1. tetragonal indium sulfide in I4₁/amd, tetragonal, Mn-for-In substitution (Mn_In): the study of a defect in HSE06 (with r2SCAN's lattice and size correction) HSE06 defect acceptor level above the VBM 1.17 eV
2. monoclinic YTa₃N₆ in P2₁/m, monoclinic, Cr-for-Ta substitution (Cr_Ta): the study of a defect in HSE06 (with r2SCAN's lattice and size correction) HSE06 defect acceptor level above the VBM 0.25 eV, HSE06 ionization energy of the deepest defect level, measured from the nearer band edge 0.25 eV